Simulation summary

The 121Sb Mössbauer effect in orthorhombic AlSbO4 (aluminum antimonate) (Cmmm) was studied in r²SCAN, where its Sb isomer shift relative to InSb equals 8.43 mm/s, its quadrupolar coupling constant at the Sb nucleus equals 4.61 mm/s, its EFG Vzz (Sb) equals -10.5 ×10²¹ V/m² and its EFG asymmetry parameter η at the Sb site equals 0.74.

The 121Sb Mössbauer effect in monoclinic Ag3SbCl2F6 (C2/m) was studied in r²SCAN, where its Sb isomer shift relative to InSb equals 9.62 mm/s, its quadrupolar coupling constant at the Sb nucleus equals -0.91 mm/s, its EFG Vzz (Sb) equals 2.08 ×10²¹ V/m² and its EFG asymmetry parameter η at the Sb site equals 0.24.

The 121Sb Mössbauer spectrum of Pd6GeSb (P4/mmm) was studied in r²SCAN, where its Sb isomer shift relative to InSb equals 0.33 mm/s, its quadrupolar coupling constant at the Sb nucleus equals -1.50 mm/s, its EFG Vzz (Sb) equals 3.42 ×10²¹ V/m² and its EFG asymmetry parameter η at the Sb site equals 0.00.

The 121Sb Mössbauer effect in orthorhombic SrSnSb (Cmcm) was studied in r²SCAN+rVV10, where its Sb isomer shift relative to InSb equals 0.50 mm/s, its quadrupolar coupling constant at the Sb nucleus equals 9.71 mm/s, its EFG Vzz (Sb) equals -22.1 ×10²¹ V/m² and its EFG asymmetry parameter η at the Sb site equals 0.12.

Within r²SCAN+rVV10, the 121Sb Mössbauer effect in orthorhombic CuSbTe (Pnma) is found to have a Sb isomer shift relative to InSb of -1.79 mm/s, a quadrupolar coupling constant at the Sb nucleus of 9.15 mm/s, an EFG Vzz (Sb) of -20.9 ×10²¹ V/m² and an EFG asymmetry parameter η at the Sb site of 0.43.

Within r²SCAN, the 121Sb Mössbauer effect in rhombohedral RbSbF6 (rubidium hexafluoroantimonate) (R-3) is found to have a Sb isomer shift relative to InSb of 9.99 mm/s, a quadrupolar coupling constant at the Sb nucleus of 0.78 mm/s, an EFG Vzz (Sb) of -1.79 ×10²¹ V/m² and an EFG asymmetry parameter η at the Sb site of 0.00.

Within r²SCAN+rVV10, the 121Sb Mössbauer effect in hexagonal Ba3Ca2Sb3 (P6_3/mcm) is found to have a Sb isomer shift relative to InSb of 1.06 mm/s, a quadrupolar coupling constant at the Sb nucleus of 5.71 mm/s, an EFG Vzz (Sb) of -13.0 ×10²¹ V/m² and an EFG asymmetry parameter η at the Sb site of 0.45.

Within r²SCAN+rVV10, the 121Sb Mössbauer effect in monoclinic Y6Bi2SbSe3 (C2/m) is found to have a Sb isomer shift relative to InSb of 1.69 mm/s, a quadrupolar coupling constant at the Sb nucleus of -1.13 mm/s, an EFG Vzz (Sb) of 2.57 ×10²¹ V/m² and an EFG asymmetry parameter η at the Sb site of 0.06.

Within r²SCAN, the 121Sb Mössbauer effect in triclinic Li4CrW2SbO12 (P1) is found to have a Sb isomer shift relative to InSb of 8.72 mm/s, a quadrupolar coupling constant at the Sb nucleus of 1.39 mm/s, an EFG Vzz (Sb) of -3.17 ×10²¹ V/m² and an EFG asymmetry parameter η at the Sb site of 0.36.

The 121Sb Mössbauer spectrum of BaSn2Sb2 (I4/mmm) was studied in r²SCAN+rVV10, where its Sb isomer shift relative to InSb equals -1.18 mm/s, its quadrupolar coupling constant at the Sb nucleus equals 10.44 mm/s, its EFG Vzz (Sb) equals -23.8 ×10²¹ V/m² and its EFG asymmetry parameter η at the Sb site equals 0.00.

Within r²SCAN, the 121Sb Mössbauer spectrum of Ti3SbN (C2/m) is found to have a Sb isomer shift relative to InSb of 1.02 mm/s, a quadrupolar coupling constant at the Sb nucleus of -3.67 mm/s, an EFG Vzz (Sb) of 8.36 ×10²¹ V/m² and an EFG asymmetry parameter η at the Sb site of 0.64.

Within r²SCAN, the 121Sb Mössbauer effect in orthorhombic ScRhSb (Pnma) is found to have a Sb isomer shift relative to InSb of 2.56 mm/s, a quadrupolar coupling constant at the Sb nucleus of -3.58 mm/s, an EFG Vzz (Sb) of 8.16 ×10²¹ V/m² and an EFG asymmetry parameter η at the Sb site of 0.27.